Simulation summary

Task: estimate the rev-vdW-DF2 result for CH<sub>3</sub>OH on (111)-oriented rhodium with a preadsorbed MeCp density of 1.9 × 10¹⁴ cm⁻² (surface cell area 1.57 nm²).
Answer: net Bader charge on the adsorbate -0.08 e, work function change on adsorption 0.16 eV and highest harmonic wavenumber of the adsorbate 3257 cm-1

Q: What does rev-vdW-DF2 give for Al(C<sub>2</sub>H<sub>5</sub>)<sub>3</sub>I on the Al/Cu-terminated η2-CuAl(001) surface, with a the longest and b the shortest cell axis?
A: The net Bader charge on the adsorbate is -0.82 e, the work function change on adsorption (one adsorbate per 1.23 nm²) is -0.20 eV and the highest harmonic wavenumber of the adsorbate is 2992 cm-1.

Q: What does rev-vdW-DF2 give for Co(CO)<sub>3</sub>(NO) on CoSi<sub>2</sub>(111) with Si termination and an I precoverage of 5.4 per nm² (surface cell area 1.12 nm²)?
A: The net Bader charge on the adsorbate is -0.06 e, the work function change on adsorption is -0.02 eV and the highest harmonic wavenumber of the adsorbate is 2072 cm-1.

Task: estimate the rev-vdW-DF2 result for SiH<sub>3</sub>SiH<sub>2</sub>SiH<sub>2</sub> adsorbate on delta-Ni<sub>2</sub>Si(100) indexed with b < a < c, Ni termination, precovered with PF<sub>3</sub> at 2.9 nm⁻² (surface cell area 1.05 nm²) (remark: the layer rearranges into a higher form than its reference, and a lower one may exist; an adsorbate has partly split).
Answer: net Bader charge on the adsorbate 0.45 e, work function change on adsorption -0.25 eV and highest harmonic wavenumber of the adsorbate 2213 cm-1

Q: What does rev-vdW-DF2 give for CO adsorbed on Al-terminated RuAl(100) precovered with 11.2 CO per nm² (surface cell area 1.07 nm²)?
A: The net Bader charge on the adsorbate is 0.00 e, the work function change on adsorption is 0.03 eV and the highest harmonic wavenumber of the adsorbate is 2127 cm-1.

Q: What does rev-vdW-DF2 give for O-precovered Ru(0001) (9.8 O per nm²) with adsorbed RuCl4 (1.02 nm² cell)?
A: The net Bader charge on the adsorbate is -0.36 e, the work function change on adsorption is 0.12 eV and the highest harmonic wavenumber of the adsorbate is 360 cm-1.

Task: estimate the r2SCAN+rVV10 result for SiMe3Cl adsorbed on hydroxylated MgO(111), with 13.1 bridging OH per nm² (undissociated, 1.09 molecules/nm²).
Answer: net Bader charge on the adsorbate -0.01 e and vacuum level shift on adsorption -0.02 eV

Q: What does r2SCAN+rVV10 give for SiHMe3 adsorbed on Si(111), with one CH3 on each top Si atom (undissociated, 0.87 molecules/nm²)?
A: The net Bader charge on the adsorbate is 0.00 e and the vacuum level shift on adsorption is 0.18 eV.